pristine TiN(100), reaction Y(MeCp)3 → C18H20Y* + H* (by C-H scission, on the surface's metal atoms; Y(MeCp)3 = tris(methylcyclopentadienyl)yttrium) at a full inhibitor layer of aniline (bound by aniline → C6H6N* + ½ H2; 4.5 per nm²), 1.78 nm² cell by optB88-vdW//r2SCAN+rVV10 (remark: not checked against measurements; a product has no bond to the surface, and might desorb; other bonds change too) -> E(adsorbed products) − E(separated reactants) 0.95 eV